Computed values

SiOC(CH₃)(CHC(CH₃)(O))/Ni(111); RPBE//rev-vdW-DF2 (remark: the same calculation in rev-vdW-DF2 missed its lab check); energy of formation from CH₄(g), H₂O(g), SiH₄(g) and H₂(g) 6.07 eV
O-site F dopant in low-density a-InGaZnO₄ (5.24 g/cc), O site with Ga, Zn and In neighbors at 1.83, 1.98 and 2.05 Å in the pristine host, Fermi level at the CBM, relative to ½F₂ and ½O₂; r²SCAN (remark: a learned potential made the glass; not checked against measurements; one site in one model); charged-state formation energy (q = +1) -0.98 eV
H interstitial near the SiO₂–Si(110) interface, 0.2 Å into the Si from interface 1, bonded to 1 Si at charge +1, bonded to 1 Si at charge -1, Fermi level at the VBM of Si, against H2 molecules; r²SCAN (remark: one site in one model; not checked against measurements); ΔH_f (q = +1) 0.46 eV; ΔH_f (q = 0) 1.54 eV
Mo(110) with adsorbed Mo(CH₃)Br₃; r2SCAN+rVV10//rev-vdW-DF2 (remark: the same calculation in rev-vdW-DF2 missed its lab check; some starts fell apart, so it may be short-lived); formation energy taking Mo(s), HBr(g), CH₄(g) and H₂(g) as the reference states -5.56 eV
substitutional F at the O site in a-InGaZnO with In:Ga:Zn = 4:1:1, n-type limit (E_F at the CBM), ½F₂ and ½O₂ reservoirs, O site with pre-defect bonds to In of 2.05, 2.18, 2.26 and 2.46 Å; r²SCAN (remark: a learned potential made the glass; not checked against measurements; one site in one model; in a larger cell the conduction band may take its electrons); charged-state formation energy (q = -1) 0.68 eV
CH₃C(CH₃)N adsorbed on the Si-terminated (101̄1) surface of hexagonal MoSi₂; RPBE//rev-vdW-DF2 (remark: the same calculation in rev-vdW-DF2 missed its lab check); formation energy (gas-phase references: CH₄, NH₃, H₂) 2.79 eV
adsorbed CH₃CH(CH₃)NCCHN on Al/Co-terminated CoAl(110); rev-vdW-DF2 (remark: this method missed its lab check); formation energy (gas-phase references: CH₄, NH₃, H₂) 4.37 eV
Ir(211) with adsorbed CF₃CO; RPBE//rev-vdW-DF2 (remark: the same calculation in rev-vdW-DF2 missed its lab check); energy of formation from H₂O(g), CH₄(g), HF(g) and H₂(g) 4.29 eV
c-[C(C(CH)(CH₃))CHCHC(CH₂)CHCH] adsorbed on Ru(101̄1); optB88-vdW//rev-vdW-DF2 (remark: the same calculation in rev-vdW-DF2 missed its lab check); formation energy referenced to gas-phase CH₄ and H₂ 6.60 eV
cyclo[CH2CH2CH2CH2CH] adsorbed on Al/Ni-terminated NiAl(110); optB88-vdW//rev-vdW-DF2 (remark: the same calculation in rev-vdW-DF2 missed its lab check); formation energy referenced to gas-phase CH₄ and H₂ 3.96 eV
fluorine substituting for oxygen in amorphous indium zinc oxide with In:Zn = 1:5, n-type limit (E_F at the CBM), ½F₂ and ½O₂ reservoirs, O site with pre-defect bonds to Zn of 1.95, 1.96, 1.96 and 2.01 Å; r²SCAN (remark: a learned potential made the glass; not checked against measurements; one site in one model; in a larger cell the conduction band may take its electrons; includes a lasting rearrangement of the glass); charged-state formation energy (q = -1) 1.86 eV
SiH₂Cl adsorbate on the Si termination of CoSi₂(111) with an existing CH₂CHCH₂ adlayer (6.3 CH₂CHCH₂ nm⁻²), periodic surface cell of 1.12 square nanometres; RPBE//rev-vdW-DF2 (remark: the same calculation in rev-vdW-DF2 missed its lab check on clean surfaces; the surface itself rearranges; the layer rearranges into a higher form than its reference, and a lower one may exist; the search may have missed a lower arrangement of the layer); formation energy (gas-phase references: SiH₄, HCl, H₂) 0.64 eV; E_ads − E_ads(clean surface), positive if weaker 1.74 eV
substitutional N at the O site in a-InGaZnO with In:Ga:Zn = 2:1:2, E_F at CBM, vs. ½N₂ and ½O₂, original O-site coordination: 1 Zn (1.98 Å) + 2 In (2.08, 2.09 Å); HISS (remark: a learned potential made the glass; not checked against measurements, and a related check on crystals missed; a single hole may be bound too weakly; one site in one model); charged-state formation energy (q = 0) 4.57 eV
TaH on N-terminated ε-TaN(101̄1); optB88-vdW//rev-vdW-DF2 (remark: the same calculation in rev-vdW-DF2 missed its lab check); ΔE_f vs. Ta(s) and H₂(g) 0.44 eV
amorphous gallium zinc oxide (Ga:Zn = 2:1 in atomic ratio) with interstitial oxygen, at a site where it rests at charge 0 as a peroxide ion, with O bonded to Zn at 1.94 Å, Ga at 2.20 Å, and O bonded to Ga at 1.90 Å, Zn at 2.00 Å, Fermi level at the conduction band minimum, against ½O2; HSE (remark: a learned potential made the glass; not checked against measurements, and a related check on crystals missed; a single hole may be bound too weakly; one site in one model); charged-state formation energy (q = -1) 0.25 eV
amorphous indium gallium oxide (In:Ga = 3:1 in atomic ratio) with interstitial oxygen, Fermi level at the CBM, chemical potential set by ½O₂, site forming a peroxide-type O–O dimer in the 0 charge state, with In neighbors at 2.09 and 2.23 Å from one atom and 2.20 and 2.22 Å from the other; DD-PBE0 (remark: a learned potential made the glass; not checked against measurements, and a related check on crystals missed; a single hole may be bound too weakly; one site in one model); charged-state formation energy (q = -1) 0.55 eV